Computed values

HgIn2Se3 (space group C2/m); r2SCAN+rVV10; shear modulus 8 GPa; Young's modulus 21 GPa